Simulation summary

compound & space group & method & result \\
\hline
Sr₂PtGaN & P2₁/m & r2SCAN & C11 85.9 GPa; C12 66.5 GPa; C13 36.0 GPa; C22 78.7 GPa; C23 34.5 GPa; C33 61.5 GPa \\
KMnAcCl₆ & P3̄1c & r2SCAN+U+rVV10 & maximum local spin magnetic moment μ_spin within a sphere 4.51 μ_B \\
Sr₂Sn₂N & P2₁/m & r2SCAN+rVV10 & average volume per atom 27 Å³/atom \\
Sr₂Pd₃Sn₄ & Fmmm & r2SCAN & number of electrons in occupied 4d states per Pd atom 9.4; centre of gravity of the occupied Pd 4d states with respect to the Fermi energy -3.14 eV; number of electrons in occupied 5s states per Sn atom 1.6; centre of gravity of the occupied Sn 5s states with respect to the Fermi energy -7.17 eV; number of electrons in occupied 5p states per Sn atom 2.8; centre of gravity of the occupied Sn 5p states with respect to the Fermi energy -2.65 eV \\